First-principles data

formula & functional & result \\
\hline
surface-bound C$_{2}$H$_{2}$ on aluminum-terminated NiAl(100) & rev-vdW-DF2 & nearest-neighbour C_ads–Al_surf distance 2.05 Å; intramolecular C–H bond length of the adsorbed species 1.10 Å; C–C bond distance in the adsorbate 1.52 Å \\
CHNH2 adsorbed on Al-terminated Ni2Al3(10-11) & rev-vdW-DF2 & nearest-neighbour C_ads–Al_surf distance 2.03 Å; nearest-neighbour N_ads–Al_surf distance 2.08 Å; intramolecular C–H bond length of the adsorbed species 1.10 Å; intramolecular C–N bond length of the adsorbed species 1.53 Å; intramolecular N–H bond length of the adsorbed species 1.03 Å \\
adsorbed CH$_{3}$CNCH$_{2}$ on θ-CuAl$_{2}$(101) with mixed Al/Cu termination & rev-vdW-DF2 & nearest-neighbour C_ads–Al_surf distance 2.06 Å; nearest-neighbour N_ads–Al_surf distance 1.99 Å; nearest-neighbour N_ads–Cu_surf distance 2.17 Å; nearest-neighbour C_ads–Cu_surf distance 2.16 Å; intramolecular C–H bond length of the adsorbed species 1.10 Å; longest intra-adsorbate C-N bond length 1.46 Å \\